Calculated properties

r2SCAN on HSE06 geometries predicts that Cl on O's site next to interstitial F in monoclinic ZrO2 (P21/c) (charge -1, spin 1/2, on the O site with 3 Zr at a mean 2.09 Å, about C1 symmetry, nucleus: Zr with 7 O at 2.04 to 2.35 Å and 1 Cl at 3.26 Å, 4.01 Å from the atom with the most spin) (remark: not checked against measurements; the sign means little, as η is near 1) has a C_Q(⁹¹Zr) of 28.1 MHz.